According to r2SCAN+rVV10, cobaltite (cobalt sulfarsenide) has a heat of formation of -0.52 eV per atom.

According to r²SCAN, the (21-30) surface of V5Si3B (P63/mcm) has a WF of 4.69 eV.

At the r2SCAN+rVV10 level, Ag2CdS3SiTe (010) (Cm, monoclinic) shows a surface energy per unit area of 0.55 J m⁻².

According to r²SCAN, Au3Zr (001) (Pmmn, orthorhombic) has a surface energy per unit area of 1.34 J m⁻².